DFT results

BEEF-vdW predicts that CsAuTe (space group #63) has a CBM effective mass of 0.91 m_e.
PBEsol predicts that Na2YAgBr6 (space group #146) has a CBM effective mass of 0.44 m_e.